Computed values

At the DFT-r2SCAN level, BaGa2Ge2O8 (space group P21/c) shows a density of states effective mass for electrons of 0.42 m_e, a Nc at 300 K of 6.9e+18 cm⁻³, an energy of the next conduction band above the lowest one of 1.60 eV, a mh* of 17 m_e, a hole DOS effective mass of 12 m_e and an effective density of states in the valence band at 300 K of 1e+21 cm⁻³.

According to DFT-r2SCAN, Hf(CN2)2 (space group Pbcn) has a density of states effective mass for electrons of 1.3 m_e, a Nc at 300 K of 3.6e+19 cm⁻³, an energy of the next conduction band above the lowest one of 0.13 eV, a mh* of 1.3 m_e, a hole DOS effective mass of 1.7 m_e and an effective density of states in the valence band at 300 K of 5.7e+19 cm⁻³.

At the DFT-r2SCAN level, Sr3Ac2UN6 (space group C2/m) shows a density of states effective mass for electrons of 5.9 m_e, a Nc at 300 K of 3.6e+20 cm⁻³, an energy of the next conduction band above the lowest one of 0.00 eV, a mh* of 1.7 m_e, a hole DOS effective mass of 5.8 m_e and an effective density of states in the valence band at 300 K of 3.5e+20 cm⁻³.

At the DFT-r2SCAN level, SrHg2CdF8 (space group I-4m2) shows a density of states effective mass for electrons of 0.45 m_e, a Nc at 300 K of 7.6e+18 cm⁻³, an energy of the next conduction band above the lowest one of 2.99 eV, a mh* of 5.4 m_e, a hole DOS effective mass of 5.4 m_e and an effective density of states in the valence band at 300 K of 3.2e+20 cm⁻³.

At the DFT-r2SCAN level, Li2BaBe4O6 (space group #130) shows a density of states effective mass for electrons of 2.6 m_e, a Nc at 300 K of 1e+20 cm⁻³, an energy of the next conduction band above the lowest one of 0.00 eV, a mh* of 3.3 m_e, a hole DOS effective mass of 7.6 m_e and an effective density of states in the valence band at 300 K of 5.3e+20 cm⁻³.

According to r2SCAN+U, MgMn3CrO8 (space group #12) has a density of states effective mass for electrons of 0.64 m_e, a Nc at 300 K of 1.3e+19 cm⁻³, a separation between the lowest conduction band and the next one of the same spin of 0.38 eV, an energy offset to the CBM of the other spin channel of 0.68 eV, a mh* of 2.1 m_e and a hole DOS effective mass of 1.8 m_e.

At the r2SCAN+rVV10 level, SrCaCdBr6 (space group #163) shows a density of states effective mass for electrons of 0.47 m_e, a Nc at 300 K of 8.2e+18 cm⁻³, an energy of the next conduction band above the lowest one of 0.36 eV, a mh* of 3.6 m_e, a hole DOS effective mass of 6.6 m_e and an effective density of states in the valence band at 300 K of 4.3e+20 cm⁻³.

According to DFT-r2SCAN, NaTlRaO3 (space group C2/c) has a density of states effective mass for electrons of 0.32 m_e, a Nc at 300 K of 4.6e+18 cm⁻³, an energy of the next conduction band above the lowest one of 2.46 eV, a mh* of 2.7 m_e, a hole DOS effective mass of 5.4 m_e and an effective density of states in the valence band at 300 K of 3.1e+20 cm⁻³.

According to r2SCAN+rVV10, BaAg2(CO3)2 (space group #147) has a density of states effective mass for electrons of 0.68 m_e, a Nc at 300 K of 1.4e+19 cm⁻³, an energy of the next conduction band above the lowest one of 2.15 eV, a mh* of 5.1 m_e, a hole DOS effective mass of 14 m_e and an effective density of states in the valence band at 300 K of 1.3e+21 cm⁻³.

At the r2SCAN+rVV10 level, C16H20N2O (space group #5) shows a density of states effective mass for electrons of 4.5 m_e, a Nc at 300 K of 2.4e+20 cm⁻³, an energy of the next conduction band above the lowest one of 0.03 eV, a mh* of 40 m_e, a hole DOS effective mass of 14 m_e and an effective density of states in the valence band at 300 K of 1.3e+21 cm⁻³.

According to DFT-r2SCAN, K2NiF4-type Sr2SnO4 (space group #139) has a density of states effective mass for electrons of 0.37 m_e, a Nc at 300 K of 5.6e+18 cm⁻³, an energy of the next conduction band above the lowest one of 1.75 eV, a mh* of 1.6 m_e, a hole DOS effective mass of 3.3 m_e and an effective density of states in the valence band at 300 K of 1.5e+20 cm⁻³.

At the r2SCAN+U level, TiV3O8 (space group #1) shows a density of states effective mass for electrons of 2.8 m_e, a Nc at 300 K of 1.2e+20 cm⁻³, a separation between the lowest conduction band and the next one of the same spin of 0.02 eV, an energy offset to the CBM of the other spin channel of 0.84 eV, a mh* of 3.0 m_e and a hole DOS effective mass of 3.3 m_e.